First-principles data

| Crystal | Case | Method | Remark | Result |
|---|---|---|---|---|
| α-cristobalite SiO2(101) with 4.9 single silanols per nm² | band of the bend of CH bonded to two C and Hf (mixed with the C-C stretch of CH bonded to two C and Hf; the highest in wavenumber of 5 such; 2 modes per cell) at the reacting site before the step O-Hf(C5H5)(NMe2)2* → O-HfH(C5H5)(NMe2)* + MeN=CH2 (earlier: HfCp(NMe2)3 binds at O-H and loses NMe2 as HNMe2), 1.6 nm² cell | PBEsol | not checked against measurements; rough, from few k-points | in-plane IR intensity per cell (x + y) 5.1 km/mol |
| NH2/H-terminated Si(100)-(2×1) (one of each per dimer, all NH2 on the same side of the dimer row) | band of the scissor of NH2 bonded to Si (3 modes per cell) at the reacting site after the step N-H* + MoO2Cl2 → N-MoO2Cl* + HCl, A_cell = 1.2 nm² | PBEsol | not checked against measurements; the product may have lower forms | IR band intensity per simulation cell (electric field along the surface normal) 27 km/mol |
| β-Si3N4(0001) (NH2: 6.0 nm⁻², NH: 6.0 nm⁻²) | band of the antisymmetric N-H stretch of weakly hydrogen-bonded NH2 bonded to Si (3 modes per cell) at the reacting site before the step N-H* + Hf(OMe)4 → N-Hf(OMe)3* + MeOH, A_cell = 1.5 nm² | r²SCAN+rVV10 | not checked against measurements | IR band intensity per simulation cell (electric field along the surface normal) 11 km/mol |